First-principles data

EAM (force field) run on Al4 Ni1 [C2/m] finished: volume = 14.4 Å³/atom